Simulation summary

[PBEsol] SrLiP [P4/nmm], Te atom occupying a P lattice site, 1/16 substitution: calculated largest gap near EF = 0.768 eV, calculated gap between the highest occupied and lowest unoccupied levels = 0.000 eV
[HSEsol] Tl2PtCl6 [Fm-3m]: calculated largest gap near EF = 2.753 eV, calculated gap between the highest occupied and lowest unoccupied levels = 2.753 eV
[vdW-DF2] InYSe2 [R-3m], neutral Se vacancy, cell size N_atoms = 28: calculated largest gap near EF = 0.714 eV, calculated gap between the highest occupied and lowest unoccupied levels = 0.714 eV
[PBEsol] Sr2ScNbO6 [C2/m], neutral O interstitial, 30-atom cell: calculated largest gap near EF = 3.055 eV, calculated gap between the highest occupied and lowest unoccupied levels = 3.055 eV
[HISS] CdAg2SiS3Se [Cm], Sb atom occupying a Se lattice site, 1/4 substitution: calculated largest gap near EF = 1.091 eV, calculated gap between the highest occupied and lowest unoccupied levels = 1.091 eV, net magnetic moment of the simulation cell (spin only) = 1 μ_B, maximum site-projected spin moment = 0.286 μ_B
[r2SCAN+D3(BJ)] InClBr2 [C2]: calculated largest gap near EF = 3.256 eV, calculated gap between the highest occupied and lowest unoccupied levels = 3.256 eV
[r2SCAN] TiSnS4 [P-3m1], neutral S vacancy (site 1 of 4), 36-atom cell (remark: doubtful): calculated largest gap near EF = 0.296 eV
[r2SCAN+rVV10] Ag3CoC6N6 [P-31m]: calculated largest gap near EF = 3.483 eV, calculated gap between the highest occupied and lowest unoccupied levels = 3.483 eV
[r2SCAN+D3(BJ)-ATM] calcite CaCO3 [R-3c], Si substituting for C, 1 in 8: calculated largest gap near EF = 5.176 eV, calculated gap between the highest occupied and lowest unoccupied levels = 5.176 eV
[LDA] silicon(IV) sulfide [P21/c], In atom occupying a Si lattice site, doped with 12.5% indium: calculated largest gap near EF = 2.544 eV, calculated gap between the highest occupied and lowest unoccupied levels = 0.000 eV
[WC] ordered MoS0.5Se1.5 [P3m1]: calculated largest gap near EF = 0.750 eV, calculated gap between the highest occupied and lowest unoccupied levels = 0.750 eV
[HSE06] La2SrS2F4 [I4/mmm], As atom occupying a S lattice site, 1/8 substitution: calculated largest gap near EF = 1.123 eV, calculated gap between the highest occupied and lowest unoccupied levels = 1.123 eV, net magnetic moment of the simulation cell (spin only) = 1 μ_B, maximum site-projected spin moment = 0.593 μ_B
[HSE06] GaAgSTe [Cc], Ge atom occupying a Ga lattice site, 1/8 substitution (remark: doubtful): calculated largest gap near EF = 0.704 eV
[r2SCAN] Zn2HgTe3 [Pm]: calculated largest gap near EF = 0.805 eV, calculated gap between the highest occupied and lowest unoccupied levels = 0.805 eV
[HSE06] NaNb3O8 [Pmmn]: calculated largest gap near EF = 4.224 eV, calculated gap between the highest occupied and lowest unoccupied levels = 4.224 eV
[HSE06] In2Al2P3As [P3m1], Hg substituting for Al (next to 1 As and 3 P), 1 in 8: calculated largest gap near EF = 1.977 eV, calculated gap between the highest occupied and lowest unoccupied levels = 0.000 eV